DFT results

Task: estimate the r2SCAN meta-GGA result for HfCo2Cu (P4/mmm).
Answer: real part ε_1 of the complex permittivity for 633 nm light 12 and imaginary part of the dielectric function at 633 nm 41

Task: estimate the r2SCAN meta-GGA result for Sc6In2B (Fm-3m).
Answer: real part ε_1 of the complex permittivity for 633 nm light -1.9 and imaginary part of the dielectric function at 633 nm 15

Q: What does r2SCAN meta-GGA give for La2Rh3Bi2 (I213)?
A: The real part ε_1 of the complex permittivity for 633 nm light is 2.4 and the imaginary part of the dielectric function at 633 nm is 15.

Task: estimate the r2SCAN meta-GGA result for Sc4RuRh2 (R-3m).
Answer: real part ε_1 of the complex permittivity for 633 nm light -3.6 and imaginary part of the dielectric function at 633 nm 13